- layered perovskite RuSr$_{2}$O$_{4}$ (space group I4/mmm): DFT (PBE) theoretical band gap 0.00 eV
- Ag: DFT (PBE) bulk modulus 93 GPa; vs measured: bulk modulus = 103 GPa (fcc, polycrystal)
- fluorite CdF$_{2}$: DFT (r2SCAN) formation energy -2.49 eV/atom; vs measured: formation enthalpy = -172.5 kcal/mol
- monoclinic PbGe$_{3}$Se$_{2}$Te$_{2}$ (space group C2/m): DFT (r2SCAN) (remark: doubtful: it includes the strain energy of another functional's geometry) formation energy -0.16 eV/atom
- trigonal ordered W$_{0.5}$Mo$_{0.5}$N (space group P$\bar{3}$m1): DFT (PBEsol) density of states within about 0.2 eV of the Fermi level 0.448 states/eV per atom, mean Fermi velocity 7.255 10⁵ m/s
- hexagonal ZnKCO$_{3}$F (space group P$\bar{6}$m2): DFT (r2SCAN) mean electron effective mass 0.42 m_e
- trigonal CSi$_{11}$ (space group P3m1): GFN1-xTB (tight binding) density of states within about 0.4 eV of the Fermi level 0.090 states/eV per atom
- B1 InAs, (111) in-plane biaxial strain of +1.6%, no out-of-plane cell relaxation: SevenNet-l3i5 (machine-learned potential) lowest optical phonon at the zone centre (negative if imaginary) 27.84 cm⁻¹